DFT results

Calculations on cubic ZrBaO3 in #221 (started as R3m) with LDA (remark: doubtful: it includes the strain energy of another functional's geometry) yield a total energy with respect to the Pm-3m structure of -0.05 meV/atom.
Calculations on Sb in #65 with LDA (remark: doubtful: it includes the strain energy of another functional's geometry) yield a total energy with respect to the Pm-3m structure of -20.80 meV/atom.
Calculations on HfPbO3 in #62 with PBE yield a total energy with respect to the Pm-3m structure of -26.82 meV/atom.
With LDA, we obtain for Sn in #221 (started as R-3m) (remark: doubtful) a total energy with respect to the Pm-3m structure of -12.78 meV/atom.
Calculations on tetragonal SnSrO3 with PBEsol yield a total energy with respect to the Pm-3m structure of -40.12 meV/atom.
Calculations on orthorhombic TiBaO3 with PBE yield a total energy with respect to the Pm-3m structure of -14.22 meV/atom.
Calculations on ZrPbO3 in #38 with PBE yield a total energy with respect to the Pm-3m structure of -42.38 meV/atom.
With TPSS, we obtain for ilmenite-type NbNaO3 (remark: doubtful: it includes the strain energy of another functional's geometry) a total energy with respect to the Pm-3m structure of -27.23 meV/atom.
Calculations on cubic TiSrO3 in #221 (started as Pmmm) with MACE-MPA-0 (machine-learned potential) yield a total energy with respect to the Pm-3m structure of 0.00 meV/atom.
Calculations on tetragonal perovskite ZrSrO3 with PW91 (remark: doubtful: it includes the strain energy of another functional's geometry) yield a total energy with respect to the Pm-3m structure of -34.05 meV/atom.
Calculations on PbSe in #216 with rev-vdW-DF2 (remark: doubtful) yield a total energy with respect to the Pm-3m structure of 67.82 meV/atom.
Calculations on orthorhombic perovskite NbKO3 (started as Amm2) with PBEsol yield a total energy with respect to the Pm-3m structure of -5.93 meV/atom.
With MS2, we obtain for cubic TiPbO3 (started as Pmmm) a total energy with respect to the Pm-3m structure of 0.00 meV/atom.
Calculations on hexagonal AlYO3 with PBE yield a total energy with respect to the Pm-3m structure of -64.19 meV/atom.
Calculations on NiGe in #194 with SCAN (remark: doubtful: it includes the strain energy of another functional's geometry) yield a total energy with respect to the Pm-3m structure of -283.6 meV/atom.
With PET-OMAD-S (machine-learned potential), we obtain for PbCsBr3 in #140 a total energy with respect to the Pm-3m structure of -17.69 meV/atom.